DFT (LDA) predicts that LaTe2 (Pmmn) (remark: doubtful: it includes the strain energy of another functional's geometry) has an energy per atom referenced to the P4/nmm structure of -0.070 meV atom⁻¹.